{"compound": "Ag4HgGe2S7", "space_group": "Cc", "method": "a fit to the RPA's screening (on r2SCAN's bands)", "reciprocal screening length [Å⁻¹]": 1.24}